formula, space group, system, functional, calculated band gap [eV]
Si8C2Sn3Ge3, C2, -, HLE17, 0.00
indium bismuthide (InBi), P4/nmm, "(101) surface plane, film thickness 3.5 Å", HSE, 0.00
SrNi4Sn2 intermetallic, I4/mcm, "(101) surface plane, film thickness 8.2 Å", HSE, 0.00
SrCaAuAg intermetallic, -, "film, in (110) orientation,, t ≈ 8 Å, outermost Ag atoms replaced with Cu", PBEsol+D3(BJ), 0.00